Crystal  System  Theory  Remark  Result
reaction Al(C2H5)2(acac)* → Al(C2H5)2* + acac* on Al-terminated θ-CuAl2(001)  acac: acetylacetonate  rev-vdW-DF2  the surface itself rearranges; DFT didn't follow the whole path  Al-O bond length in the transition state (breaking bond) 2.42 angstrom; ν‡ (magnitude of the imaginary frequency, fixed slab) 38 cm-1; net atomic Bader charges summed over the adsorbate in the transition state -2.23 e; ZPVE correction to the forward barrier height -0.05 eV
the reaction Al(dmap)(CH3)* → Al(CH3)* + dmap* on Cu(111)  dmap: 1-dimethylamino-2-propoxide  rev-vdW-DF2  the saddle has no imaginary mode on a rigid slab; DFT didn't follow the whole path  Al-O bond length in the transition state (breaking bond) 2.90 angstrom; net atomic Bader charges summed over the adsorbate in the transition state 0.36 e; ZPVE correction to the forward barrier height -0.04 eV
the reaction Al(CH3CH(CH2)CH3)(acac)* → Al(CH3CH(CH2)CH3)* + acac* on Al-terminated RuAl(100)  acac: acetylacetonate  rev-vdW-DF2  DFT didn't follow the whole path  Al-O bond length in the transition state (breaking bond) 2.81 angstrom; ν‡ (magnitude of the imaginary frequency, fixed slab) 149 cm-1; net atomic Bader charges summed over the adsorbate in the transition state -1.57 e; ZPVE correction to the forward barrier height -0.05 eV
reaction Al(acac)(CH3)2* → Al(CH3)2* + acac* on Mo(110)  acac: acetylacetonate  rev-vdW-DF2  -  Al-O bond length in the transition state (breaking bond) 3.18 angstrom; ν‡ (magnitude of the imaginary frequency, fixed slab) 42 cm-1; net atomic Bader charges summed over the adsorbate in the transition state -1.30 e; ZPVE correction to the forward barrier height -0.01 eV